DFT results

Formula  System  Functional  Al-H distance in the transition state (breaking bond) [Å]  Magnitude of the transition state's imaginary frequency (rigid slab) [cm-1]  Net Bader charge on the adsorbate in the transition state [e]  Zero-point correction to the forward barrier [eV]
adsorbed AlH(CH3)2 → adsorbed Al(CH3)2 + adsorbed H on Al/Ni-terminated NiAl(110) bearing 1.2 iPr-amd ligands per nm²  1.64 nm² cell, iPr-amd: N,N'-diisopropylacetamidinate  rev-vdW-DF2  2.60  235  0.03  -0.04